Calculated properties

Task: estimate the DFT (LDA) result for K3ScCl6 [R-3, #148].
Answer: formation energy per atom -2.2 eV/atom

Q: What does PET-OMat-S (machine-learned potential) give for Fe2CoNi3 [P2/m]?
A: The formation energy per atom is 0.0 eV/atom.

Task: estimate the r2SCAN+rVV10 result for K2SnSeTe [P21/m].
Answer: formation energy per atom -1.0 eV/atom

Q: What does DFT-PBEsol give for Al5Bi2AsSe3 [Pmm2, #25]?
A: The formation energy per atom is -0.3 eV/atom.

Q: What does MACE-MPA-0 (machine-learned potential) give for HfZr2GeO8 [P-42m, #111]?
A: The formation energy per atom is -3.2 eV/atom.

Task: estimate the DFT-PBEsol result for CdAlSbS [R3m].
Answer: formation energy per atom -0.4 eV/atom

Q: What does DFT (r2SCAN) give for Y4Si3Ge5 [C2, #5]?
A: The formation energy per atom is -0.6 eV/atom.

Q: What does DFT-PBEsol give for CsZn2GaSe4 [I222, #23]?
A: The formation energy per atom is -0.6 eV/atom.

Task: estimate the DFT (r2SCAN) result for KAgSbCl6 [C2, #5].
Answer: formation energy per atom -1.1 eV/atom

Task: estimate the DFT (r2SCAN) result for CaPbTi2O6 [P4mm, #99].
Answer: formation energy per atom -3.0 eV/atom

Task: estimate the hybrid DFT (HSE06) result for SrLiBi [P63/mmc, #194].
Answer: formation energy per atom -1.0 eV/atom

Task: estimate the optB88-vdW result for CoSn2 (cobalt distannide) [I4/mcm, #140].
Answer: formation energy per atom 0.0 eV/atom

Q: What does rMS-RPBEl give for Zr6Ga2P [P-62m, #189]?
A: The formation energy per atom is -0.7 eV/atom.

Q: What does SCAN+rVV10 give for TlAlPAs [R3m]?
A: The formation energy per atom is -0.2 eV/atom.

Q: What does DFT (LDA) give for ZrTe2S6 [C2/m, #12] (remark: doubtful: it includes the strain energy of another functional's geometry)?
A: The formation energy per atom is -0.6 eV/atom.

Q: What does rev-vdW-DF2 give for Sc3Cu2Zn3 [P-62m] (remark: doubtful: it includes the strain energy of another functional's geometry)?
A: The formation energy per atom is -0.3 eV/atom.

Task: estimate the MS0 result for ScHf4Cu [P4/mmm, #123].
Answer: formation energy per atom -0.1 eV/atom

Task: estimate the DFT (LDA) result for Na2SrSnI6 [R3, #146] (remark: doubtful: it includes the strain energy of another functional's geometry).
Answer: formation energy per atom -1.4 eV/atom

Q: What does PBEsol+SOC give for Al3P2As [P3m1] (remark: doubtful: it includes the strain energy of another functional's geometry)?
A: The formation energy per atom is -0.5 eV/atom.

Task: estimate the r2SCAN+D3(BJ) result for Mo3S2Se3Te [Cm, #8].
Answer: formation energy per atom -0.8 eV/atom

Task: estimate the MACE-MPA-0+D3(BJ) (machine-learned potential) result for In2Ga2S3Te [P3m1, #156].
Answer: formation energy per atom -0.5 eV/atom

Q: What does hybrid DFT (HSE06) give for Ti2PtSi2 [P4/mbm, #127] (remark: doubtful: it includes the strain energy of another functional's geometry)?
A: The formation energy per atom is -1.0 eV/atom.

Task: estimate the DFT (LDA) result for TiWMo2Si8 [Pmmm, #47] (remark: doubtful: it includes the strain energy of another functional's geometry).
Answer: formation energy per atom -0.5 eV/atom

Q: What does GAM give for Cr2Ga [I4/mmm, #139]?
A: The formation energy per atom is -0.1 eV/atom.